{"formula": "otherwise H-covered Si(001) with a (2×1) reconstruction", "case": "reaction SiH2CH3* → SiH* + CH4(g) (elimination from an adsorbed fragment; the group's CH3 leaves with one of its own H atoms) at the two atoms of one dimer (Si-SiH2CH3 and Si-H), lateral cell area of 2.36 nm²", "xc": "transition-state theory on ωB97M-V//r2SCAN+rVV10", "remark": "not checked against measurements", "log10 of the rate constant of crossing the barrier in s⁻¹ (400 °C)": -8.2, "log10 of the rate constant of crossing the barrier in s⁻¹ (600 °C)": -3.2, "log10 of the rate constant of crossing the barrier in s⁻¹ (800 °C)": -0.1, "log10 of the rate constant of crossing the barrier in s⁻¹ (1000 °C)": 2.1}
{"formula": "α-cristobalite SiO2(101) terminated by 4.9 non-geminal single silanol groups per nm²", "case": "reaction Al-O-H* + HfCl4 → Al-O-HfCl3* + HCl (next cycle's ligand exchange; following O-H* + AlMe3 → O-AlMe2* + CH4 and then O-AlMe2* + H2O → O-AlMe(OH)* + CH4 and then O-AlMe(OH)* + H2O → O-Al(OH)2* + CH4; the grafted Al is bonded to one O and one OH of the surface), lateral cell area of 1.63 nm²", "xc": "transition-state theory on rev-vdW-DF2//r2SCAN+rVV10", "remark": "r2SCAN+rVV10 missed its lab check on barriers; the products lie above the transition state", "log10 of the rate constant of crossing the barrier in s⁻¹ (from the adsorbed state, 100 °C)": 0.9, "log10 of the rate constant of crossing the barrier in s⁻¹ (from the adsorbed state, 200 °C)": 3.5, "log10 of the rate constant of crossing the barrier in s⁻¹ (from the adsorbed state, 300 °C)": 5.3, "log10 of the rate constant of crossing the barrier in s⁻¹ (from the adsorbed state, 400 °C)": 6.5}
{"formula": "Si(001)-2×1 with H background coverage around the reaction site and one Ge surface atom at the nearest like site not bonded to that site", "case": "reaction SiH2Cl2(g) → SiH2Cl* + Cl* (dissociative adsorption) at the two atoms of one dimer (bare Si and bare Si), lateral cell area of 2.36 nm²", "xc": "transition-state theory on HSE06-D3(BJ)//r2SCAN+rVV10 with a ωB97M-V cluster correction", "remark": "r2SCAN+rVV10 missed its lab check on barriers", "log10 of the rate constant of crossing the barrier in s⁻¹ (from the adsorbed state, 800 °C)": 11.4, "log10 of the rate constant of crossing the barrier in s⁻¹ (from the adsorbed state, 1000 °C)": 11.5}